At the DFT (r2SCAN) level, SrLa₂Mn₆Ge₆ (I4/mmm) shows a mean Bader basin volume V_Bader of Sr of 18.8 Å^3, a mean Bader basin volume V_Bader of La of 22.3 Å^3, a mean Bader basin volume V_Bader of Mn of 14.9 Å^3 and a mean Bader basin volume V_Bader of Ge of 24.3 Å^3.